DFT results

[r2SCAN] amorphous In-Ga-Zn oxide (In:Ga:Zn = 3:1:1), O atom (bonded to 3 In and 1 Zn; 3.40 Å from the defect) at an O vacancy (charge +2; the missing O was bonded to 2 In and 1 Ga; nearest metals Ga at 2.1 Å, In at 2.2 Å, In at 2.3 Å, In at 3.2 Å and Zn at 3.3 Å) (remark: such values missed their lab check; a learned potential made the glass; includes a lasting rearrangement of the glass): oxygen-17 quadrupolar coupling C_Q = -3.19 MHz, ηQ = 0.75
[DD-r²SCAN] Si, nearest-neighbor Ge(Si)–Clᵢ pair, net spin 0 μB at charge +1 and 1 μB at charge 0 (remark: the pair isn't bound at some charges): (+/0) charge transition level above the VBM = 1.03 eV, (+/0) charge transition level below the CBM = 0.12 eV